Calculated properties

r2SCAN meta-GGA gives the P(N)–B(Ga) center in gallium nitride (charge 0, Cs symmetry, local vibrational mode: the 3rd highest of 7, mostly of atoms other than the defect's B, in a phonon gap) a share of the mode's kinetic energy (on a P 1.96 Å from the defect's B) of 0.57, a share of the mode's kinetic energy (on an N 1.64 Å from the defect's B, the higher in share of 2 such) of 0.08, a share of the mode's kinetic energy (on an N 1.65 Å from the defect's B) of 0.07, a share of the mode's kinetic energy (on a nearby Ga, the higher in share of 2 such) of 0.07, a share of the mode's kinetic energy (on a nearby Ga, the lower in share of 2 such) of 0.07 and a share of the mode's kinetic energy (on an N 1.64 Å from the defect's B, the lower in share of 2 such) of 0.05.
r²SCAN+rVV10 predicts that the reaction Si-H* + SiH3(NMe2) → Si-SiH3* + HNMe2 (ligand exchange on a hydrogen-ended surface) on H-terminated Si(100)-(2×1) with one H per dimer atom (1.18 nm² cell) (remark: not checked against measurements) has an adsorption energy before reaction (negative if bound) of -0.37 eV, a reaction energy (from the separated reactants to the separated products) of 0.09 eV, a reaction energy (from the separated reactants to the adsorbed products, before desorption) of -0.18 eV and a desorption energy of the gaseous product of 0.27 eV.
r2SCAN meta-GGA gives heavily Bi-doped Si3Ge (P-4m2) with 1.04% substitution on the Si sublattice (3.8×10²⁰ cm⁻³) (ordered alloy, periodic array of neutral dopants, site beside 2 Si and 2 Ge, at the undoped r2SCAN lattice, site symmetry mm2, no spin-orbit coupling) (remark: the same calculation in HSE06 missed its lab check; another form is close in energy, and other methods may prefer it) an optical effective mass along c (undoped host with as many electrons in rigid bands) of 0.362 m_e and an optical effective mass perpendicular to c (undoped host with as many electrons in rigid bands) of 0.479 m_e.
DFT (PBEsol) predicts that cubic lithium fluoride [Fm-3m] (in shear on (110) along [1-10], other stresses relaxed) has a true shear stress (at 1.4% shear strain) of 0.58 GPa, a true shear stress (at 3.5% shear strain) of 1.43 GPa, a true shear stress (at 7% shear strain) of 2.75 GPa and a true shear stress (at 10.5% shear strain) of 3.88 GPa.
CCSD(T)//ωB97X-D3(BJ) predicts that the gas-phase dissociation GaF3(NHMe2) → GaF3 + HNMe2 (remark: not checked against measurements) has a bond dissociation energy at 0 K of 1.90 eV.
DFT (PBEsol) gives the band of the antisymmetric C-H stretch of CH3 bonded to O (2 modes per cell) at the reacting site before the step OMe* + H* → MeOH (earlier: MeOH dissociates at a bond to H) on clean Mo(110) (1.1 nm² cell) (remark: such values missed their lab check in r2SCAN+rVV10) a harmonic wavenumber (intensity-weighted mean) of 3027 cm-1.
LAK on r²SCAN geometries predicts that Zn2SnO4 (P4122) with F on 1.56% of the O sites (7.7×10²⁰ cm⁻³) (periodic array of neutral dopants, site beside 3 Zn and 1 Sn, at the undoped r2SCAN lattice, site symmetry 1, no spin-orbit coupling) (remark: not checked against measurements; another form is close in energy, and other methods may prefer it) has a Fermi level above the conduction band edge (undoped host with as many electrons in rigid bands) of 0.945 eV and a density of states at the Fermi level (undoped host with as many electrons in rigid bands) of 1.5e+21 per eV per cm³.
r2SCAN meta-GGA gives a Pt(Al) center in trigonal Ni2Al3 [P-3m1] (the lowest of the inequivalent sites) a Bader charge of Pt of -1.75 e, a magnetic moment of Pt of 0 μB, a relaxation volume of 1.4 Å³, a shortest Pt-Ni distance of 2.54 Å and a shortest Pt-Al distance of 2.59 Å.
r²SCAN-D4/SMD//B3LYP-D4 with no outer waters gives the aqueous conversion of [Mn(C2O4)2(H2O)2]²⁻ (distorted octahedral, sextet, ligand bound by 4 carboxyl O) to [Mn(C2O4)2(H2O)]²⁻ (trigonal bipyramidal, sextet, ligand bound by 4 carboxyl O) (balanced by liquid water; ligand, in any protonation state: oxalate) (remark: not checked against measurements) a standard Gibbs energy change at 25 °C of 1.6 kJ/mol.
LAK on r²SCAN geometries predicts that an O atom (bonded to 2 In and 2 Zn; 3.50 Å from the defect) at interstitial H (charge +1; as a hydroxyl; nearest metals Zn at 2.3 Å, In at 2.6 Å, In at 2.7 Å, In at 2.7 Å and In at 2.8 Å) in a-InZnO (In:Zn = 2:1) (remark: such values missed their lab check; a learned potential made the glass; the structure isn't a minimum in HSE06) has a quadrupole coupling C_Q of ¹⁷O of -2.03 MHz.
HSE06 hybrid DFT gives the N(O)–N(O) center in C-type yttrium oxide (charge +2, spin 1, about C2 symmetry, nucleus: O with 4 Y at 2.20 to 2.35 Å, 4.61 Å from the atom with the most spin, mean of 2 alike) an isotropic ¹⁷O hyperfine coupling a of -1.03 MHz, an axial ¹⁷O hyperfine coupling b (A∥ = a + 2b) of -0.35 MHz, a quadrupole coupling eQVzz/h of ¹⁷O of -0.79 MHz, a field-gradient asymmetry η of 0.61, a net spin on the atom (in its Voronoi cell) of 0.004 electrons and a net p spin on the atom (in its PAW sphere) of 0.003 electrons.
harmonic transition-state theory on optB88-vdW//rev-vdW-DF2 predicts that *SiI3N(C(CH3)(NCH3))(CH3) → *SiI2N(C(CH3)(NCH3))(CH3) + *I on CoSi2(110) (Co/Si-term.) (remark: the same calculation in rev-vdW-DF2 missed its lab check on barriers; a lower, chelated state may have been missed; the saddle has no imaginary mode on a rigid slab; DFT didn't follow the whole path) has a log10 of the forward rate constant in s⁻¹ (200 °C) of 12.0, a log10 of the forward rate constant in s⁻¹ (300 °C) of 12.0 and a log10 of the forward rate constant in s⁻¹ (400 °C) of 12.1.